* LuY₇C₃N (#160): r²SCAN average DOS within approximately ±0.4 eV of the Fermi level 0.669 states/eV per atom, excess enthalpy over a mechanical mixture of R-3m Y₈C₃N and R-3m Lu₈C₃N 0.251 meV atom⁻¹
* Ru₂CaBGe₂ (#123), neutral Ca on the Ru site (CaRu), vs. pure elements, 24 atoms/cell: PET-OMat-S (machine-learned potential) E_f 2.82 eV
* Al₃Mn₈Hf (#156), neutral Al monovacancy (VAl) (next to 4 Al and 12 Mn), cell size N_atoms = 36: PBEsol (remark: doubtful) average DOS within approximately ±0.4 eV of the Fermi level 1.079 states/eV per atom, spin polarisation of the electronic states near the Fermi level 2.34 %, net spin magnetization integrated over the cell 2.142 μB, maximum atom-resolved spin moment 0.891 μB
* Y2RhGa6 (P-3), neutral Rh-on-Ga antisite, 27-atom cell: r²SCAN average outward breathing displacement of the defect's nearest neighbours -0.018 Å, largest displacement of a host atom 0.150 Å
* Al₃Co₃NbTa (#99), Co-site Au (AuCo) (next to 4 Al, 4 Co and 4 Ta), 1 in every 12 substituted: SevenNet-l3i5 (machine-learned potential) substitution energy E_sub 0.65 eV
* NiInO₃(11-20) slab (#161), film thickness 10.4 Å: EV93 net magnetization 0.20 μB per atom
* GaIn₄BAs₆ (#1): r²SCAN cell parameter a 4.094 Å, lattice parameter b 8.175 Å, lattice parameter c 9.343 Å
* Sr2CoO2Cl2 (I4/mmm): WC average DOS within approximately ±0.4 eV of the Fermi level 0.439 states/eV per atom, spin polarisation of the electronic states near the Fermi level -81.44 %, maximum atom-resolved spin moment 2.154 μB